r²SCAN run on Cu₃NiSe₄ (copper nickel selenide) in I4̄2m finished: worst-axis ρ0λ = 24.0 ×10⁻¹⁶ Ω m²
r²SCAN run on intermetallic Hf₄ZnGa₁₁ in P4mm finished: worst-axis ρ0λ = 38.5 ×10⁻¹⁶ Ω m²
r2SCAN+rVV10 run on intermetallic BaCoSn in P4/nmm finished: worst-axis ρ0λ = 107 ×10⁻¹⁶ Ω m²
r²SCAN run on intermetallic Ni₂RhPd in Pmmm finished: worst-axis ρ0λ = 9.20 ×10⁻¹⁶ Ω m², current spin polarisation P = 23 %
r²SCAN run on Ca2Pt4Ga3Al in P-4m2 finished: worst-axis ρ0λ = 26.0 ×10⁻¹⁶ Ω m²
r²SCAN run on MgHf₄SnC₂ (magnesium hafnium tin carbide) in P6̄m2 finished: worst-axis ρ0λ = 77.7 ×10⁻¹⁶ Ω m²
r2SCAN+rVV10 run on STe₂Y₃ in C2/m finished: worst-axis ρ0λ = 83.4 ×10⁻¹⁶ Ω m²
r²SCAN run on intermetallic Sr₂Pd₄In₃Sn in P4̄m2 finished: worst-axis ρ0λ = 30.3 ×10⁻¹⁶ Ω m²
r²SCAN run on CSc₃Se in P2₁/m finished: worst-axis ρ0λ = 65.5 ×10⁻¹⁶ Ω m²
r²SCAN run on intermetallic Mg₂In₃Sn in Fmmm finished: worst-axis ρ0λ = 17.1 ×10⁻¹⁶ Ω m²
r²SCAN run on intermetallic SrAu₃Al₃ in P2₁/m finished: worst-axis ρ0λ = 34.0 ×10⁻¹⁶ Ω m²
r²SCAN run on YNiPtGa in P63mc finished: worst-axis ρ0λ = 15.0 ×10⁻¹⁶ Ω m²